r2SCAN+rVV10 with dielectric-dependent hybrid r2SCAN band edges run on cubic ZnS(100) deposited on cubic AlP(100), fit 2 (remark: this method missed its lab check) finished: CBM of ZnS relative to AlP = 1.03 eV
HSE06 run on Sn_Ge at the Al(001)/Ge(001) interface, 1.55×10¹⁴ cm⁻² (remark: an idealized interface; the same calculation in r2SCAN failed its lab check) finished: relative energy E_rel on an interior Ge lattice site (main interface site taken as zero) = 0.18 eV, E_rel (substitutional, Ge atomic layer 3, main interface site = 0) = 0.15 eV, energy for Ge-site substitution in the second atomic layer of Ge with respect to the main interfacial site = 0.00 eV, energy change on moving the impurity from the main interface site to a substitutional site in the first germanium atomic layer = 0.02 eV
r2SCAN with HSE06 band edges run on crystalline Zr3HfN4 on amorphous ZrO2 with 7 O/nm² between them (remark: a learned potential made the glass; doubtful) finished: hole injection barrier = 3.527 eV
r2SCAN+rVV10 with HSE06 band edges run on hexagonal Pr(0001)/rocksaline MgMoN2(0001) contact (remark: this method failed a lab check: a barrier's change between two metals on one substrate; 4f levels left out) finished: electron injection barrier = 1.19 eV, hole injection barrier = 0.09 eV
r2SCAN+rVV10 with HSE06 band edges run on tetragonal Ba2CaWO6(110) deposited on tetragonal AgAlSe2(101) finished: VBM of Ba2CaWO6 relative to AgAlSe2 = -2.54 eV, CBM of Ba2CaWO6 relative to AgAlSe2 = -0.61 eV
r2SCAN run on Mo3Ge on diamond(001) finished: interfacial energy per unit area (γ_int) = 4.32 J m-2
r2SCAN+rVV10 run on cubic Laves phase PrPt2(110)/orthorhombic YF3(010) (remark: this method failed a lab check: work of separation) finished: interface separation energy = 0.97 J m-2
r2SCAN run on substitutional Sn on Ge or Si sites at the Si0.5Ge0.5/Ge(001) interface, 1.55×10¹⁴ cm⁻² (remark: the alloy is an ordered stand-in) finished: energy at the Si site in bulk Si0.5Ge0.5 relative to the main interface site = 0.04 eV, energy at the Ge site in bulk Si0.5Ge0.5 relative to the main interface site = 0.04 eV